Computed values

Crystal  Case  Theory  Remark  Ru 3d5/2 binding energy (referenced to the Fermi level, calibrated to one measured line) [eV]  Ruthenium 3d5/2 core-electron binding energy shift (ΔCEBE) from the same level in the substrate [eV]
bare Ru(0001)  surface Ru atom (bonded to 9 Ru, and to 2 C and Ru of the adsorbate; 0.2 Å above the adsorbate-free surface's top heavy atom) beside reacted tricarbonyl(2,3-dimethylbutadiene)ruthenium (split into C8H10O2Ru (on Ru) and CO (on Ru)), coverage 0.99 per nm²  PBEsol ΔSCF on r2SCAN+rVV10 geometries  its lab check passed, but had no case like this; other products may be lower  279.84  -0.15